Simulation summary

monoclinic Hf0.5Zr0.5O2 (P21/c), clamped to the polar phase's (111) plane at +3% biaxial strain, in its own lowest orientation, one quasi-random Hf16Zr16O64 cell by r²SCAN+rVV10 -> average QTAIM atomic charge of Hf 2.72 e, average QTAIM atomic charge of Zr 2.68 e, average QTAIM atomic charge of O -1.35 e
orthorhombic HfO2 (space group Pbca, antipolar), clamped to the polar phase's (011) plane at 0% biaxial strain, in its own lowest orientation by r²SCAN+rVV10 -> average QTAIM atomic charge of Hf 2.73 e, average QTAIM atomic charge of O -1.37 e